alpha-PbF2 (010) surface, film 3.9 angstroms in thickness; HSE06@PBE; theoretical minimum direct energy gap 5.888 eV [observed: bulk PbF2 (cubic, Fm-3m): band gap 5.0 eV]
cubic SnMg4SiO8 (F-43m, no. 216); r²SCAN; low-frequency dielectric constant 9.2